First-principles data

hexagonal Ca10V6O25(11-21) surface (P-6) by r²SCAN+U → γ_surf 0.8 J m-2
chalcopyrite magnesium silicon arsenide(103) surface by r²SCAN+rVV10 → γ_surf 1.0 J m-2
trigonal SiH(0001) surface (P-3m1) by r²SCAN+rVV10 → γ_surf 0.1 J m-2
rhombohedral TlMg13Te7Se7(10-11) surface (R3) by DFT (r2SCAN) → γ_surf 0.4 J m-2
tetragonal Ti3Re2AuHg(001) surface (P4/mmm) by DFT (r2SCAN) → γ_surf 1.0 J m-2
rhombohedral SrCaO2(10-14) surface (R-3m) by DFT (r2SCAN) → γ_surf 0.7 J m-2
tetragonal NbSiAs(001) surface (P4/nmm) by DFT-PBEsol → γ_surf 1.1 J m-2
monoclinic Rh2IrS4(201) surface (C2/m) by r²SCAN+rVV10 → γ_surf 0.9 J m-2
hexagonal CsRbPt(10-11) surface (P63/mmc) by r²SCAN+rVV10 (remark: perhaps lowered by a distortion) → γ_surf 0.3 J m-2
hexagonal Au2In3(20-21) surface (P63/mmc) by DFT (r2SCAN) → γ_surf 0.7 J m-2
orthorhombic TaNiB(101) surface (Pnma), NM calculation by DFT (r2SCAN) → γ_surf 3.6 J m-2
orthorhombic MnPd2(001) surface (Pnma) by DFT (r2SCAN) → γ_surf 1.8 J m-2
monoclinic Ni11CuB12(11-1) surface (Cm), NM calculation by DFT (r2SCAN) → γ_surf 1.6 J m-2
tetragonal KInTe2(211) surface (I4/mcm) by r²SCAN+rVV10 → γ_surf 0.4 J m-2
orthorhombic AgHg2BS4(100) surface (Pmn21) by DFT (r2SCAN) → γ_surf 0.2 J m-2
orthorhombic Ba2BiAlSeS4(010) surface (Pnma) by r²SCAN+rVV10 → γ_surf 0.6 J m-2
orthorhombic Mg6Rh5Au(001) surface (Cmmm) by DFT (r2SCAN) → γ_surf 1.7 J m-2
trigonal Ni6Co2O9(2-1-11) surface (P-31m) by DFT (r2SCAN) → γ_surf 1.4 J m-2
orthorhombic Cs12Ag5BiCuV5Te20Se4(001) surface (F222) by r²SCAN+rVV10 (remark: may be polar) → γ_surf 0.2 J m-2
trigonal Zr5Tl4C4(0001) surface (P-3m1) by DFT (r2SCAN) → γ_surf 0.2 J m-2
tetragonal RbCuTe(112) surface (P4/nmm) by r²SCAN+rVV10 → γ_surf 0.2 J m-2
triclinic GdHg16Be3PSe19(101) surface (P1) by DFT (r2SCAN) → γ_surf 0.2 J m-2
triclinic Mg5Ta4O15(1-12) surface (P1) by DFT (r2SCAN) → γ_surf 1.4 J m-2
Ca5Sc2O8 (C2/m), (221) surface by DFT (r2SCAN) → γ_surf 0.8 J m-2